Simulation summary

## thermal ALD of NbSi₂ on Si-terminated NbSi₂(101̄2) using Nb(CH₃O)₅, SiCl₄ and H₂ in sequence, doses: 10 Pa for 2 s then 100 Pa for 10 s then 100 Pa for 10 s, with 5 s purges
a mean-field microkinetic model on RPBE//rev-vdW-DF2 (worse than guessing on published processes) results
remark: this model missed its lab check; growth from the precursor alone may be false; the model has no sink for the precursor's carbon, so any that stays limits growth; saturation is unsure, as dense layers rebuild the surface; no growth of NbSi2; that may be false, as this functional puts deposition too far uphill
net Nb GPC at 400 °C: 0.00 atoms/nm²
net Si GPC at 400 °C: 0.00 atoms/nm²